Q: What does DFT-r2SCAN give for P_In near the Al2O3/In-terminated InP(001) interface (3.0 Å deep in InP, measured from interface 1 (upper cation-terminated (001) face of InP against Al2O3), 4 P neighbours) (remark: one site in one model; includes a wider rearrangement of the stack; not converged with the cell's size; the same calculation in HSE06 missed its lab check)?
A: The effective correlation energy U (charge +1) is -0.62 eV and the effective correlation energy U (charge 0) is 1.54 eV.

Task: estimate the ωB97M-V//ωB97X-D3(BJ) result for the gas-phase protolysis Ta((CH3)3CN)(N(CH3)2)3 + CH3OH → Ta((CH3)3CN)(N(CH3)2)2(CH3O) + HN(CH3)2 (remark: this method missed its lab check on transition metals' reaction enthalpies).
Answer: reaction enthalpy at 298 K -58.1 kJ/mol, Gibbs energy of reaction at 100 °C and 1 bar -65.6 kJ/mol, Gibbs energy of reaction at 200 °C and 1 bar -67.1 kJ/mol, Gibbs energy of reaction at 300 °C and 1 bar -68.4 kJ/mol and Gibbs energy of reaction at 400 °C and 1 bar -69.6 kJ/mol

Task: estimate the r2SCAN on r2SCAN+rVV10 geometries result for a surface Hf atom (bonded to 5 O and N, and to O of the adsorbate; 1.3 Å below the adsorbate-free surface's top heavy atom) beside intact adsorbed H2O2 on aminated m-HfO2(001) surface with bridging NH2 and bridging OH coverages of 3.8 and 3.8 nm⁻², respectively (coverage 0.95 × 10¹⁴ cm⁻²) (remark: the surface is metastable, as it has a lower form).
Answer: Bader charge of Hf (ground state) 2.60 e and Bader charge of Hf (with the core hole, counting its charge) 2.73 e

Task: estimate the PBEsol with a finer k-mesh on r2SCAN+rVV10 geometries result for a polar Pca2_1 HfO2(111) slab between the (0001) faces of two cobalt electrodes shorted together (single-domain film of 6 cation planes, atomically sharp contacts to hcp cobalt strained to match it, polarization with respect to the cubic fluorite phase) (remark: the same calculation in HSE06 missed its lab check; an electrode reconstructed).
Answer: electron barrier (interface that the polarization points away from) 1.70 eV, electron barrier (interface that the polarization points toward) 1.80 eV, hole barrier (interface that the polarization points away from) 2.67 eV and hole barrier (interface that the polarization points toward) 2.57 eV

Task: estimate the PBEsol + non-self-consistent spin-orbit coupling on rescaled r2SCAN geometries result for an isolated [110] nanowire with a diameter of 1.36 nm, made of Al3Zr [I4/mmm] (Strukturbericht D0₂₃, 48 atoms per translational repeat, stoichiometry Al36Zr12, at 300 K, longitudinal current) (remark: not checked against measurements; functionals differ widely on its moments; its moments gain little, and may vanish with more k-points; run without spin, though it may be magnetic).
Answer: ballistic conductance 5.29 G₀, ballistic conductance per cross-sectional area 0.282 ×10¹⁵ S/m², ratio to the bulk's ballistic conductance per area 0.650 and ratio to the bulk's conductivity (at the same constant relaxation time) 0.186

Q: What does RPBE//rev-vdW-DF2 give for the reaction Rh(acac)(cod)* → Rh(cod)* + acac* on Rh(211) precovered with 5.6 Al per nm² (1.78 nm² cell, acac: acetylacetonate, cod: 1,5-cyclooctadiene) (remark: it may split as it lands; no saddle was found on the path)?
A: The energy of the proposed path's top above the adsorbed reactant is 0.00 eV.

Q: What does DFT-r2SCAN give for interstitial Na diffusion in TaN [P-62m] (remark: not checked against measurements)?
A: The migration barrier (within the (001) plane) is 1.48 eV and the migration barrier (in all three dimensions) is 1.75 eV.

Q: What does HSE06 at r2SCAN's lattice give for N on Te's site next to a vacancy of Te in ZnTe [F-43m] (charge +1, Cs symmetry, local vibrational mode: the 3rd highest of 6 found about its light atoms, mainly a stretch of Zn-N) (remark: the structure may be metastable in r2SCAN; further local modes may be missing)?
A: The harmonic wavenumber (64-site cell, one k-point) is 485 cm-1.